Computed values

[r²SCAN-L] MgTaCu4 in F-43m (remark: doubtful: it includes the strain energy of another functional's geometry): energy of formation = 0.11 eV per atom
[optPBE-vdW] SrLaAg2Sb2 in P-3m1: energy of formation = -0.76 eV per atom
[r²SCAN+SOC] HgGa4Sb4Te in R3m (remark: doubtful: it includes the strain energy of another functional's geometry): energy of formation = -0.22 eV per atom
[HSE06] GaScN2 in C2/m: energy of formation = -1.03 eV per atom
[LDA] HfRuVSi2 in I-4m2 (remark: doubtful): energy of formation = -0.56 eV per atom
[mBEEF] FrTl2NbS4 in I-42m: energy of formation = -0.97 eV per atom
[r²SCAN] TaNbC2 in I41/amd: energy of formation = -0.72 eV per atom
[HSE06] Ag2ZnGeSe3S in Cm: energy of formation = -0.42 eV per atom
[HSE06] LaSn2Ge2 in P-3m1: energy of formation = -0.28 eV per atom
[AM05] SrAu3Ag2 in P6/mmm: energy of formation = -0.34 eV per atom
[HSE06] VZrCN in R-3m (remark: doubtful: it includes the strain energy of another functional's geometry): energy of formation = -1.02 eV per atom
[r²SCAN] ZnHg4S2Te3 in R3m: energy of formation = -0.27 eV per atom